First-principles data

ordered Ga0.25Al0.75P (P-43m, no. 215), substitutional In on the Ga site, chemically ordered alloy; DD-RSH-CAM; shortest In–P separation, defect charge 0: 2.50 angstrom; displacement of In from the lattice site in charge state 0: 0.00 angstrom